compound; case; functional; remark; result
freestanding (111)-oriented film of cubic ZrO2 (P-43m, 5 cation layers thick); at -3% biaxial strain, bare, held to its symmetry; r2SCAN+rVV10; "not checked against measurements; keeps its phase only while its symmetry is held; the k-mesh can miss a band edge"; "ionisation energy (polarization's positive face) 6.96 eV; ionisation energy (polarization's negative face) 7.45 eV; electron affinity (polarization's positive face) 2.74 eV; electron affinity (polarization's negative face) 3.24 eV; calculated band gap (counting any surface states) 4.22 eV"
a free-standing (100) film of 6 cation layers cut from antipolar orthorhombic (Pbca) HfO2; indexed on a 10.0 × 5.2 × 5.0 Å cell, with 1 HCl taken up on each face per 26 Å² cell; one-shot HSE06 on r2SCAN+rVV10 orbitals and geometries; "this method missed its lab check; sensitive to the arrangement of H; the k-mesh can miss a band edge"; ionisation energy (from the bulk band edge, mean of both faces) 9.41 eV
unsupported 6-cation-layer Hf0.5Zr0.5O2 (001) slab cleaved from the tetragonal P42/nmc phase; indexed on a 3.6 × 3.6 × 5.2 Å cell, Hf and Zr in alternate planes, with 4 H2O taken up on each face per 26 Å² cell; one-shot HSE06 on r2SCAN+rVV10 orbitals and geometries; "not checked against measurements; the film left that phase as it relaxed, and what it became depends on the search; some molecules are loosely bound and turn easily; sensitive to the arrangement of H; the k-mesh can miss a band edge"; "ionisation energy (mean of both faces) 8.02 eV; electron affinity (mean of both faces) 2.11 eV; calculated band gap (counting any surface states) 5.91 eV"
a free-standing (-111) film of 6 cation layers cut from monoclinic (P21/c) HfO2; bare, doped with 1 La for Hf and 1 interstitial H per 44 Å² cell, dopants in the second cation layer; r2SCAN+rVV10; "not checked against measurements; the k-mesh can miss a band edge"; "ionisation energy (face near the dopants) 7.06 eV; ionisation energy (far face) 6.40 eV; electron affinity (face near the dopants) 3.29 eV; electron affinity (far face) 2.63 eV; calculated band gap (counting any surface states) 3.77 eV"
a free-standing (100) film of 6 cation layers cut from θ (C2/m) Al2O3; indexed on a 11.8 × 2.9 × 5.6 Å cell, 2×1 cell, with 1 × (O added as a peroxide) on each face per 33 Å² cell; one-shot HSE06 on r2SCAN+rVV10 orbitals and geometries; "this method missed its lab check; the k-mesh can miss a band edge"; ionisation energy (from the bulk band edge, mean of both faces) 8.22 eV